Task: estimate the r²SCAN+SOC result for VSe5 (Cmcm).
Answer: largest local magnetic moment (spin contribution) 1.288 μB and largest absolute orbital contribution to an atom's magnetic moment 0.008 μB

Task: estimate the PBEsol result for the (10-10) surface of La3IrNi2Sn3 (P-62m) (19.2 Å film).
Answer: specific surface energy 1.21 J/m^2

Q: What does SevenNet-l3i5 (machine-learned potential) give for Rh₅CuAl₆ (Immm)?
A: The lowest zone-centre optic mode frequency (negative when imaginary) is 82.33 cm^-1.

Q: What does MACE-MPA-0 (machine-learned potential) give for ReSeTe (F4̄3m)?
A: The v_L (polycrystal) is 3.701 km/s, the polycrystalline transverse sound velocity is 1.978 km/s and the Debye temperature from elastic constants is 231.5 K.

Q: What does AM05 give for HfNb₂P (Cmcm)?
A: The electronic DOS in a window of about ±0.4 eV centered on the Fermi energy is 0.523 states/eV per atom.

Task: estimate the r²SCAN+SOC result for Pt₄Pd₄Bi (I4/mmm).
Answer: electronic DOS in a window of about ±0.2 eV centered on the Fermi energy 0.879 states/eV per atom

Task: estimate the MGGAC result for ThCoSb (F4̄3m).
Answer: theoretical widest band gap in the vicinity of the Fermi level 0.718 eV and theoretical HOMO-LUMO gap 0.718 eV

Q: What does r²SCAN+D3(BJ)-ATM give for the YScAsTe(112̄0) surface (R3m) (4.0 Å film)?
A: The workfunction is 3.90 eV.